{"compound": "ordered SrCuInSe2.5S0.5", "space_group": "Cm, monoclinic", "method": "PBEsol", "energy of mixing from SrCuInS3 and SrCuInSe3 in the Cmcm structure [meV/atom]": 5.739}